With HSE06, we obtain for interstitial H near the interface of amorphous Al2O3 on amorphous InGa3Zn2O8 (1.9 Å into the amorphous Al2O3 from interface 1, bonded to 1 O at charge +1, bonded to 1 Ga at charge -1) (remark: one site in one model; one charge is only metastable; the H stays a proton, with its electrons on the stack's own atoms; its depth differs with its charge; this method missed its lab check; includes rebonding) an optical (vertical) transition level ε_opt(-1→0) with respect to the valence band maximum of amorphous InGa3Zn2O8 of 0.32 eV, a lattice relaxation energy following the vertical -1 → 0 transition of 2.83 eV and a total mass-weighted displacement, 0/-1 of 5.9 amu^½ Å.

With HSE06, we obtain for an O vacancy near the interface of amorphous HfO2 on amorphous InGa3Zn2O8 (3.0 Å into the amorphous HfO2 from interface 2, at a site bonded to 3 Hf) (remark: one site in one model; one charge is only metastable; this method missed its lab check) an optical (vertical) transition level ε_opt(0→+1) with respect to the valence band maximum of amorphous InGa3Zn2O8 of 2.69 eV, a lattice relaxation energy following the vertical 0 → +1 transition of 1.06 eV and a total mass-weighted displacement, +1/0 of 7.1 amu^½ Å.